Relaxed structures from a DFT study of the etch step (*O)SiF3 + HF(g) → *OH + SiF4(g) (HF breaking the last Si-O back bond, with a neighbouring group of the surface as the proton's relay; once the site has reacted with 2 HF) on amorphous SiO2 with 1.4 free OH per nm²

They can include metastable forms, forms that only their symmetry keeps from distorting, and reference structures, such as a clean host or a free molecule. Many lattices were held, and may come from another functional. Learned potentials proposed many of the starting structures, and made any amorphous part.

A slab (4 F, 10 H, 57 O and 29 Si atoms), relaxed in r2SCAN+rVV10 with the first 34 atoms held:
100
Lattice="12.0481 0 0 -0.1842 12.0409 0 0 0 27.5" pbc="T T F"
H 6.495 8.504 6
H 1.397 2.37 6.221
H 5.891 4.253 6.189
H 11.44 11.547 6.235
O 0.269 11.591 6.618
O 0.771 2.226 6.933
O 8.161 3.645 7.092
H 10.633 4.226 7.212
Si 6.606 3.958 7.436
Si 6.571 8.685 7.449
Si 0.771 0.764 7.654
O 7.192 10.182 7.743
H 2.94 4.14 7.884
Si 9.444 3.98 8.027
O 5.941 2.668 8.148
O 7.549 7.546 8.092
O 5.076 8.57 8.086
O 2.237 0.405 8.21
O 6.488 5.182 8.481
O 9.145 0.083 8.704
O 11.695 0.874 8.784
O 9.067 5.368 8.81
O 3.884 10.753 8.875
O 9.703 2.679 8.951
Si 7.654 6.183 8.968
Si 7.948 10.878 9
Si 3.326 0.06 9.347
Si 10.2 1.178 9.301
Si 4.285 9.267 9.312
O 8.806 9.659 9.647
O 2.968 8.441 9.835
O 6.863 11.426 10.101
O 5.329 9.28 10.562
O 2.308 11.819 10.685
Si 3.037 4.293 9.374
O 4.467 1.139 9.634
Si 5.357 2.463 9.62
O 3.081 5.884 9.563
O 4.415 3.7 10.026
O 1.814 3.64 10.224
O 6.69 2.339 10.526
O 7.331 6.387 10.546
Si 2.872 7.05 10.638
O 10.346 1.061 10.885
Si 9.122 9.459 11.265
O 1.452 6.909 11.362
O 9.081 3.206 11.599
O 11.748 3.18 11.679
O 4.131 7.098 11.675
O 10.562 10.036 11.682
Si 7.048 11.535 11.7
Si 7.674 2.456 11.765
Si 1.305 3.357 11.752
O 8.977 7.92 11.768
Si 10.437 2.311 11.929
Si 5.03 8.43 11.939
Si 7.658 7 12.001
Si 1.968 0.299 12.148
O 7.973 10.285 12.077
O 8.114 0.865 12.181
O 1.978 1.943 12.239
O 6.44 7.929 12.534
O 0.274 11.835 12.457
O 5.724 11.793 12.584
O 1.592 4.676 12.693
Si 0.936 6.209 12.745
O 11.387 6.01 12.76
O 4.235 9.396 12.922
O 6.838 3.036 12.985
Si 11.234 10.745 13.001
O 7.795 5.845 13.158
O 2.802 11.69 13.235
H 10.851 6.647 13.254
O 10.3 1.672 13.374
O 0.025 9.601 13.781
Si 9.1 0.606 13.94
O 1.403 7.248 13.921
Si 3.548 10.435 13.947
O 10 11.372 13.888
Si 5.957 11.993 14.239
O 7.55 11.672 14.396
Si 7.049 2.614 14.546
F 10.025 7.699 14.551
Si 1.086 8.703 14.634
Si 7.565 5.54 14.731
O 5.893 1.487 14.795
O 8.469 1.915 14.833
O 2.482 9.555 14.773
O 4.787 11.044 14.849
O 6.964 4.11 15.207
O 6.208 6.613 15.174
H 6.655 7.405 15.645
O 8.697 6.074 15.667
H 5.489 6.242 15.705
Si 9.36 7.639 16.037
F 7.794 8.245 16.12
O 0.542 8.418 16.116
H 11.766 8.848 16.39
F 9.929 9.15 16.367
F 10.063 7.034 17.329

A slab (4 F, 10 H, 57 O and 29 Si atoms), relaxed in r2SCAN+rVV10 with the first 34 atoms held:
100
Lattice="12.0481 0 0 -0.1842 12.0409 0 0 0 27.5" pbc="T T F"
H 6.495 8.504 6
H 1.397 2.37 6.221
H 5.891 4.253 6.189
H 11.44 11.547 6.235
O 0.269 11.591 6.618
O 0.771 2.226 6.933
O 8.161 3.645 7.092
H 10.633 4.226 7.212
Si 6.606 3.958 7.436
Si 6.571 8.685 7.449
Si 0.771 0.764 7.654
O 7.192 10.182 7.743
H 2.94 4.14 7.884
Si 9.444 3.98 8.027
O 5.941 2.668 8.148
O 7.549 7.546 8.092
O 5.076 8.57 8.086
O 2.237 0.405 8.21
O 6.488 5.182 8.481
O 9.145 0.083 8.704
O 11.695 0.874 8.784
O 9.067 5.368 8.81
O 3.884 10.753 8.875
O 9.703 2.679 8.951
Si 7.654 6.183 8.968
Si 7.948 10.878 9
Si 3.326 0.06 9.347
Si 10.2 1.178 9.301
Si 4.285 9.267 9.312
O 8.806 9.659 9.647
O 2.968 8.441 9.835
O 6.863 11.426 10.101
O 5.329 9.28 10.562
O 2.308 11.819 10.685
Si 3.04 4.287 9.374
O 4.466 1.139 9.631
Si 5.361 2.459 9.623
O 3.096 5.88 9.56
O 4.415 3.695 10.029
O 1.813 3.647 10.229
O 6.684 2.33 10.538
O 7.329 6.413 10.541
Si 2.885 7.047 10.629
O 10.341 1.046 10.884
O 1.464 6.914 11.347
Si 9.118 9.444 11.26
O 9.068 3.19 11.597
O 11.73 3.168 11.659
Si 1.282 3.35 11.746
O 4.148 7.087 11.674
O 10.563 10.019 11.669
Si 7.047 11.519 11.703
Si 7.662 2.444 11.786
O 8.996 7.898 11.772
Si 10.421 2.299 11.928
Si 5.031 8.445 11.941
Si 7.654 6.99 12.02
Si 1.965 0.295 12.148
O 7.973 10.267 12.072
O 8.111 0.846 12.192
O 1.955 1.938 12.235
O 6.439 7.952 12.529
O 0.28 11.803 12.463
H 10.773 6.79 12.609
O 5.723 11.758 12.589
O 1.539 4.671 12.694
O 11.351 6.018 12.652
Si 0.903 6.201 12.703
O 4.176 9.383 12.9
O 6.833 3.002 13.012
Si 11.22 10.732 12.992
O 7.756 5.846 13.165
H 4.869 5.905 13.201
O 2.798 11.698 13.24
O 10.296 1.654 13.37
O -0.038 9.561 13.793
Si 9.086 0.595 13.935
O 1.352 7.227 13.894
Si 3.528 10.429 13.946
O 9.992 11.358 13.882
O 5.209 5.432 13.969
Si 5.958 11.96 14.249
Si 6.752 5.499 14.441
O 7.553 11.625 14.393
Si 7.05 2.601 14.588
F 9.213 8.41 14.6
Si 1.062 8.671 14.607
O 5.906 1.442 14.813
O 8.469 1.872 14.849
O 2.424 9.568 14.758
O 4.775 11.011 14.844
O 6.987 4.073 15.249
O 7.084 6.668 15.526
O 0.484 8.303 16.071
Si 8.99 8.789 16.101
H 6.793 6.498 16.427
F 7.556 9.338 16.369
F 10.018 9.919 16.481
H 0.167 9.028 16.615
F 9.295 7.581 17.043

A slab (4 F, 10 H, 57 O and 29 Si atoms), relaxed in r2SCAN+rVV10 with the first 34 atoms held:
100
Lattice="12.0481 0 0 -0.1842 12.0409 0 0 0 27.5" pbc="T T F"
H 6.495 8.504 6
H 1.397 2.37 6.221
H 5.891 4.253 6.189
H 11.44 11.547 6.235
O 0.269 11.591 6.618
O 0.771 2.226 6.933
O 8.161 3.645 7.092
H 10.633 4.226 7.212
Si 6.606 3.958 7.436
Si 6.571 8.685 7.449
Si 0.771 0.764 7.654
O 7.192 10.182 7.743
H 2.94 4.14 7.884
Si 9.444 3.98 8.027
O 5.941 2.668 8.148
O 7.549 7.546 8.092
O 5.076 8.57 8.086
O 2.237 0.405 8.21
O 6.488 5.182 8.481
O 9.145 0.083 8.704
O 11.695 0.874 8.784
O 9.067 5.368 8.81
O 3.884 10.753 8.875
O 9.703 2.679 8.951
Si 7.654 6.183 8.968
Si 7.948 10.878 9
Si 3.326 0.06 9.347
Si 10.2 1.178 9.301
Si 4.285 9.267 9.312
O 8.806 9.659 9.647
O 2.968 8.441 9.835
O 6.863 11.426 10.101
O 5.329 9.28 10.562
O 2.308 11.819 10.685
Si 3.039 4.291 9.376
O 4.468 1.139 9.63
Si 5.36 2.46 9.622
O 3.107 5.883 9.564
O 4.414 3.695 10.031
O 1.813 3.655 10.235
O 6.68 2.348 10.543
O 7.339 6.402 10.545
Si 2.888 7.049 10.634
O 10.344 1.047 10.883
O 1.461 6.908 11.339
Si 9.117 9.458 11.264
O 9.074 3.195 11.6
O 11.727 3.173 11.662
O 4.141 7.092 11.689
O 10.558 10.032 11.676
Si 7.044 11.532 11.703
Si 7.665 2.452 11.785
Si 1.28 3.348 11.75
O 9.002 7.906 11.776
Si 10.423 2.296 11.928
Si 5.025 8.453 11.946
Si 7.655 7.003 12.013
O 7.969 10.278 12.071
Si 1.972 0.286 12.157
O 8.109 0.86 12.181
O 1.948 1.934 12.237
H 10.797 6.808 12.466
O 6.442 7.954 12.516
O 0.293 11.778 12.487
O 11.348 6.036 12.645
O 5.721 11.785 12.585
O 1.539 4.671 12.704
Si 0.906 6.207 12.702
O 4.179 9.413 12.882
O 6.845 3.032 13.015
Si 11.224 10.714 13.014
O 7.772 5.853 13.169
O 2.815 11.707 13.243
O 10.303 1.644 13.367
H 4.942 5.842 13.513
O -0.07 9.506 13.793
O 1.355 7.223 13.896
O 10.004 11.352 13.909
Si 9.099 0.585 13.95
Si 3.539 10.432 13.96
Si 5.955 11.983 14.247
O 5.365 5.916 14.378
O 7.55 11.647 14.387
Si 7.082 2.607 14.585
Si 6.953 5.562 14.573
Si 1.067 8.675 14.629
F 8.469 8.715 14.583
O 2.415 9.578 14.741
O 5.921 1.474 14.809
O 4.772 11.051 14.848
O 8.494 1.878 14.856
H 5.057 7.395 15.104
O 7.051 4.082 15.251
F 5.119 8.279 15.434
O 7.529 6.562 15.705
Si 8.328 7.922 15.929
O 0.59 8.433 16.146
H 11.776 8.039 16.308
F 9.8 7.585 16.398
F 7.685 8.818 17.027

A slab (4 F, 10 H, 57 O and 29 Si atoms), relaxed in r2SCAN+rVV10 with the first 34 atoms held:
100
Lattice="12.0481 0 0 -0.1842 12.0409 0 0 0 27.5" pbc="T T F"
H 6.495 8.504 6
H 1.397 2.37 6.221
H 5.891 4.253 6.189
H 11.44 11.547 6.235
O 0.269 11.591 6.618
O 0.771 2.226 6.933
O 8.161 3.645 7.092
H 10.633 4.226 7.212
Si 6.606 3.958 7.436
Si 6.571 8.685 7.449
Si 0.771 0.764 7.654
O 7.192 10.182 7.743
H 2.94 4.14 7.884
Si 9.444 3.98 8.027
O 5.941 2.668 8.148
O 7.549 7.546 8.092
O 5.076 8.57 8.086
O 2.237 0.405 8.21
O 6.488 5.182 8.481
O 9.145 0.083 8.704
O 11.695 0.874 8.784
O 9.067 5.368 8.81
O 3.884 10.753 8.875
O 9.703 2.679 8.951
Si 7.654 6.183 8.968
Si 7.948 10.878 9
Si 3.326 0.06 9.347
Si 10.2 1.178 9.301
Si 4.285 9.267 9.312
O 8.806 9.659 9.647
O 2.968 8.441 9.835
O 6.863 11.426 10.101
O 5.329 9.28 10.562
O 2.308 11.819 10.685
Si 3.037 4.293 9.374
O 4.467 1.14 9.632
Si 5.357 2.463 9.621
O 3.092 5.884 9.554
O 4.412 3.698 10.028
O 1.815 3.654 10.238
O 6.675 2.35 10.548
O 7.346 6.391 10.549
Si 2.889 7.049 10.63
O 10.346 1.044 10.882
O 1.46 6.906 11.338
Si 9.118 9.452 11.264
O 9.078 3.194 11.596
O 11.73 3.172 11.662
O 4.139 7.096 11.67
O 10.562 10.02 11.684
Si 7.046 11.529 11.702
Si 7.668 2.452 11.783
Si 1.283 3.348 11.752
O 9.003 7.901 11.776
Si 10.426 2.294 11.925
Si 5.028 8.437 11.943
Si 7.653 6.997 12.016
O 7.977 10.281 12.073
Si 1.972 0.284 12.156
O 8.111 0.86 12.181
O 1.948 1.932 12.242
H 10.799 6.805 12.453
O 6.451 7.958 12.515
O 0.294 11.775 12.486
O 5.725 11.786 12.588
O 1.537 4.667 12.713
O 11.351 6.04 12.658
Si 0.91 6.208 12.702
O 4.201 9.407 12.892
O 6.866 3.034 13.023
Si 11.23 10.708 13.017
O 7.788 5.865 13.191
O 2.815 11.702 13.24
O 10.304 1.645 13.366
O -0.055 9.509 13.805
O 1.365 7.218 13.9
O 10.012 11.351 13.913
Si 9.107 0.582 13.95
Si 3.551 10.432 13.953
Si 5.961 11.982 14.247
O 7.556 11.649 14.389
O 5.451 6.008 14.455
Si 7.098 2.598 14.586
Si 7.025 5.568 14.617
Si 1.086 8.674 14.632
F 8.571 8.72 14.63
H 4.77 5.365 14.671
O 2.44 9.568 14.742
O 5.929 1.475 14.812
O 8.508 1.874 14.868
O 4.769 11.067 14.851
H 5.276 7.528 15.082
O 7.036 4.07 15.265
F 5.436 8.4 15.413
O 7.71 6.52 15.731
Si 8.468 7.901 15.962
O 0.631 8.434 16.155
H 11.819 8.041 16.327
F 9.952 7.579 16.407
F 7.838 8.758 17.098

A slab (4 F, 10 H, 57 O and 29 Si atoms), relaxed in r2SCAN+rVV10 with the first 34 atoms held:
100
Lattice="12.0481 0 0 -0.1842 12.0409 0 0 0 27.5" pbc="T T F"
H 6.495 8.504 6
H 1.397 2.37 6.221
H 5.891 4.253 6.189
H 11.44 11.547 6.235
O 0.269 11.591 6.618
O 0.771 2.226 6.933
O 8.161 3.645 7.092
H 10.633 4.226 7.212
Si 6.606 3.958 7.436
Si 6.571 8.685 7.449
Si 0.771 0.764 7.654
O 7.192 10.182 7.743
H 2.94 4.14 7.884
Si 9.444 3.98 8.027
O 5.941 2.668 8.148
O 7.549 7.546 8.092
O 5.076 8.57 8.086
O 2.237 0.405 8.21
O 6.488 5.182 8.481
O 9.145 0.083 8.704
O 11.695 0.874 8.784
O 9.067 5.368 8.81
O 3.884 10.753 8.875
O 9.703 2.679 8.951
Si 7.654 6.183 8.968
Si 7.948 10.878 9
Si 3.326 0.06 9.347
Si 10.2 1.178 9.301
Si 4.285 9.267 9.312
O 8.806 9.659 9.647
O 2.968 8.441 9.835
O 6.863 11.426 10.101
O 5.329 9.28 10.562
O 2.308 11.819 10.685
Si 3.047 4.29 9.372
O 3.138 5.883 9.549
O 4.47 1.135 9.629
Si 5.362 2.456 9.621
O 4.415 3.689 10.034
O 1.814 3.665 10.227
O 6.686 2.338 10.535
O 7.321 6.414 10.539
Si 2.891 7.042 10.619
O 10.342 1.05 10.884
O 1.456 6.879 11.297
Si 9.118 9.453 11.267
O 9.068 3.2 11.597
O 11.722 3.18 11.647
Si 1.275 3.354 11.74
O 4.14 7.094 11.686
O 10.559 10.017 11.696
Si 7.046 11.532 11.704
Si 7.661 2.454 11.783
O 8.99 7.902 11.774
Si 10.419 2.304 11.926
Si 5.025 8.456 11.946
Si 7.647 6.999 12.009
O 7.969 10.276 12.074
Si 1.963 0.291 12.151
O 8.108 0.862 12.185
O 1.935 1.936 12.225
O 6.437 7.956 12.535
O 0.294 11.769 12.492
O 11.347 6.031 12.634
H 10.787 6.815 12.582
O 5.723 11.777 12.588
O 1.536 4.672 12.695
Si 0.902 6.207 12.678
O 4.196 9.404 12.909
O 6.827 3.031 13.003
Si 11.218 10.714 13.034
O 7.724 5.836 13.149
H 4.909 5.885 13.228
O 2.827 11.729 13.228
O 10.298 1.662 13.369
O 1.373 7.25 13.832
O -0.081 9.527 13.847
Si 9.091 0.605 13.949
Si 3.533 10.453 13.947
O 9.994 11.37 13.906
O 5.206 5.684 14.127
Si 5.954 11.984 14.25
O 7.55 11.658 14.392
Si 6.797 5.54 14.485
Si 7.051 2.62 14.578
Si 1.076 8.668 14.614
F 8.819 8.426 14.684
O 2.41 9.603 14.724
O 5.904 1.473 14.804
O 8.472 1.903 14.842
O 4.768 11.048 14.848
O 6.982 4.099 15.237
H 4.142 6.466 15.229
O 7.184 6.637 15.605
F 3.621 6.975 15.829
Si 7.834 8.073 15.859
F 6.724 9.173 15.931
O 0.515 8.352 16.091
H 1.077 7.811 16.654
F 8.628 8.074 17.203

A slab (10 H, 57 O and 28 Si atoms), relaxed in r2SCAN+rVV10 with the first 34 atoms held:
95
Lattice="12.0481 0 0 -0.1842 12.0409 0 0 0 27.5" pbc="T T F"
H 6.495 8.504 6
H 1.397 2.37 6.221
H 5.891 4.253 6.189
H 11.44 11.547 6.235
O 0.269 11.591 6.618
O 0.771 2.226 6.933
O 8.161 3.645 7.092
H 10.633 4.226 7.212
Si 6.606 3.958 7.436
Si 6.571 8.685 7.449
Si 0.771 0.764 7.654
O 7.192 10.182 7.743
H 2.94 4.14 7.884
Si 9.444 3.98 8.027
O 5.941 2.668 8.148
O 7.549 7.546 8.092
O 5.076 8.57 8.086
O 2.237 0.405 8.21
O 6.488 5.182 8.481
O 9.145 0.083 8.704
O 11.695 0.874 8.784
O 9.067 5.368 8.81
O 3.884 10.753 8.875
O 9.703 2.679 8.951
Si 7.654 6.183 8.968
Si 7.948 10.878 9
Si 3.326 0.06 9.347
Si 10.2 1.178 9.301
Si 4.285 9.267 9.312
O 8.806 9.659 9.647
O 2.968 8.441 9.835
O 6.863 11.426 10.101
O 5.329 9.28 10.562
O 2.308 11.819 10.685
Si 3.038 4.286 9.375
O 4.466 1.139 9.631
Si 5.361 2.46 9.622
O 3.092 5.879 9.563
O 4.414 3.695 10.027
O 1.811 3.647 10.23
O 6.684 2.334 10.537
O 7.339 6.421 10.539
Si 2.883 7.048 10.629
O 10.344 1.044 10.883
O 1.461 6.923 11.346
Si 9.113 9.448 11.265
O 9.068 3.188 11.596
O 11.723 3.168 11.66
Si 1.276 3.348 11.746
O 4.143 7.089 11.677
O 10.556 10.022 11.68
Si 7.042 11.524 11.704
Si 7.661 2.443 11.786
O 8.995 7.905 11.801
Si 10.417 2.295 11.93
Si 5.029 8.446 11.94
Si 7.65 6.986 12.026
O 7.964 10.267 12.072
Si 1.966 0.292 12.151
O 8.111 0.847 12.185
O 1.944 1.935 12.236
H 10.768 6.789 12.481
O 6.434 7.947 12.527
O 0.29 11.781 12.482
O 11.338 6.023 12.624
O 5.716 11.769 12.585
O 1.528 4.673 12.694
Si 0.891 6.202 12.692
O 4.179 9.389 12.896
O 6.835 2.997 13.013
Si 11.218 10.72 13.011
O 7.751 5.835 13.161
H 4.846 5.899 13.193
O 2.815 11.712 13.236
O 10.292 1.651 13.373
O -0.062 9.527 13.804
Si 9.084 0.59 13.947
O 5.194 5.383 13.929
O 1.321 7.213 13.903
Si 3.532 10.436 13.941
O 9.993 11.355 13.899
Si 5.952 11.97 14.246
Si 6.728 5.5 14.431
O 7.545 11.633 14.388
Si 7.049 2.605 14.59
Si 1.067 8.674 14.619
O 2.42 9.574 14.736
O 5.902 1.449 14.816
O 4.777 11.012 14.845
O 8.467 1.874 14.857
O 6.981 4.08 15.247
O 7.034 6.705 15.473
O 0.609 8.432 16.148
H 6.588 6.684 16.322
H 0.006 7.711 16.337

A slab (10 H, 57 O and 28 Si atoms), relaxed in r2SCAN+rVV10 with the first 34 atoms held:
95
Lattice="12.0481 0 0 -0.1842 12.0409 0 0 0 27.5" pbc="T T F"
H 6.495 8.504 6
H 1.397 2.37 6.221
H 5.891 4.253 6.189
H 11.44 11.547 6.235
O 0.269 11.591 6.618
O 0.771 2.226 6.933
O 8.161 3.645 7.092
H 10.633 4.226 7.212
Si 6.606 3.958 7.436
Si 6.571 8.685 7.449
Si 0.771 0.764 7.654
O 7.192 10.182 7.743
H 2.94 4.14 7.884
Si 9.444 3.98 8.027
O 5.941 2.668 8.148
O 7.549 7.546 8.092
O 5.076 8.57 8.086
O 2.237 0.405 8.21
O 6.488 5.182 8.481
O 9.145 0.083 8.704
O 11.695 0.874 8.784
O 9.067 5.368 8.81
O 3.884 10.753 8.875
O 9.703 2.679 8.951
Si 7.654 6.183 8.968
Si 7.948 10.878 9
Si 3.326 0.06 9.347
Si 10.2 1.178 9.301
Si 4.285 9.267 9.312
O 8.806 9.659 9.647
O 2.968 8.441 9.835
O 6.863 11.426 10.101
O 5.329 9.28 10.562
O 2.308 11.819 10.685
Si 3.04 4.286 9.374
O 4.467 1.139 9.631
Si 5.362 2.459 9.622
O 3.099 5.88 9.558
O 4.415 3.694 10.029
O 1.812 3.65 10.231
O 6.685 2.333 10.536
O 7.338 6.422 10.539
Si 2.884 7.046 10.626
O 10.344 1.047 10.884
O 1.459 6.912 11.337
Si 9.112 9.447 11.266
O 9.068 3.191 11.595
O 11.726 3.171 11.663
Si 1.279 3.349 11.747
O 4.142 7.089 11.675
O 10.556 10.021 11.681
Si 7.043 11.525 11.703
Si 7.662 2.445 11.785
O 8.993 7.905 11.802
Si 10.418 2.298 11.931
Si 5.029 8.445 11.939
Si 7.649 6.986 12.025
Si 1.963 0.291 12.15
O 7.964 10.269 12.072
O 8.111 0.848 12.187
O 1.947 1.934 12.236
O 6.433 7.948 12.527
O 0.285 11.787 12.476
H 10.778 6.793 12.555
O 5.715 11.77 12.584
O 1.539 4.671 12.698
O 11.352 6.024 12.65
Si 0.906 6.202 12.696
O 4.18 9.39 12.894
O 6.832 2.999 13.011
Si 11.214 10.727 13.009
O 7.741 5.834 13.16
H 4.84 5.876 13.168
O 2.805 11.704 13.239
O 10.29 1.656 13.374
O -0.06 9.542 13.81
Si 9.081 0.594 13.945
O 5.183 5.377 13.918
O 1.365 7.224 13.889
Si 3.531 10.432 13.941
O 9.99 11.361 13.895
Si 5.951 11.971 14.244
Si 6.715 5.499 14.427
O 7.543 11.636 14.388
Si 7.044 2.608 14.589
Si 1.059 8.675 14.606
O 2.427 9.563 14.742
O 5.898 1.45 14.815
O 4.776 11.012 14.844
O 8.463 1.877 14.855
O 6.969 4.081 15.246
O 7.001 6.707 15.468
O 0.457 8.412 16.082
H 6.606 6.648 16.341
H 0.873 7.743 16.629

A slab (10 H, 57 O and 28 Si atoms), relaxed in r2SCAN+rVV10 with the first 34 atoms held:
95
Lattice="12.0481 0 0 -0.1842 12.0409 0 0 0 27.5" pbc="T T F"
H 6.495 8.504 6
H 1.397 2.37 6.221
H 5.891 4.253 6.189
H 11.44 11.547 6.235
O 0.269 11.591 6.618
O 0.771 2.226 6.933
O 8.161 3.645 7.092
H 10.633 4.226 7.212
Si 6.606 3.958 7.436
Si 6.571 8.685 7.449
Si 0.771 0.764 7.654
O 7.192 10.182 7.743
H 2.94 4.14 7.884
Si 9.444 3.98 8.027
O 5.941 2.668 8.148
O 7.549 7.546 8.092
O 5.076 8.57 8.086
O 2.237 0.405 8.21
O 6.488 5.182 8.481
O 9.145 0.083 8.704
O 11.695 0.874 8.784
O 9.067 5.368 8.81
O 3.884 10.753 8.875
O 9.703 2.679 8.951
Si 7.654 6.183 8.968
Si 7.948 10.878 9
Si 3.326 0.06 9.347
Si 10.2 1.178 9.301
Si 4.285 9.267 9.312
O 8.806 9.659 9.647
O 2.968 8.441 9.835
O 6.863 11.426 10.101
O 5.329 9.28 10.562
O 2.308 11.819 10.685
Si 3.041 4.287 9.374
O 4.467 1.138 9.631
Si 5.361 2.459 9.622
O 3.103 5.881 9.556
O 4.415 3.694 10.028
O 1.813 3.651 10.23
O 6.684 2.332 10.538
O 7.338 6.423 10.539
Si 2.883 7.045 10.625
O 10.343 1.046 10.884
O 1.458 6.909 11.332
Si 9.113 9.448 11.266
O 9.069 3.191 11.592
O 11.728 3.168 11.66
Si 1.28 3.35 11.746
O 4.139 7.09 11.677
O 10.557 10.02 11.684
Si 7.042 11.525 11.703
Si 7.663 2.446 11.785
O 8.992 7.907 11.803
Si 10.419 2.299 11.928
Si 5.027 8.446 11.94
Si 7.647 6.988 12.026
Si 1.964 0.294 12.148
O 7.966 10.271 12.073
O 8.11 0.849 12.188
O 1.949 1.937 12.235
H 10.77 6.786 12.535
O 6.432 7.949 12.528
O 0.284 11.792 12.475
O 11.346 6.019 12.633
O 5.715 11.77 12.584
O 1.536 4.672 12.696
Si 0.898 6.201 12.691
O 4.175 9.389 12.896
O 6.837 3.001 13.013
Si 11.216 10.73 13.009
O 7.744 5.836 13.16
H 4.843 5.895 13.197
O 2.805 11.708 13.239
O 10.289 1.656 13.372
O -0.055 9.554 13.821
Si 9.08 0.595 13.943
O 5.192 5.385 13.936
O 1.349 7.229 13.878
Si 3.529 10.435 13.941
O 9.994 11.362 13.902
Si 5.951 11.972 14.243
Si 6.727 5.502 14.435
O 7.543 11.634 14.388
Si 7.048 2.608 14.591
Si 1.066 8.665 14.609
O 2.421 9.576 14.748
O 5.9 1.451 14.814
O 4.774 11.016 14.844
O 8.465 1.874 14.859
O 6.978 4.08 15.25
O 7.033 6.705 15.477
O 0.542 8.269 16.084
H 6.654 6.637 16.356
H 0.293 8.975 16.684
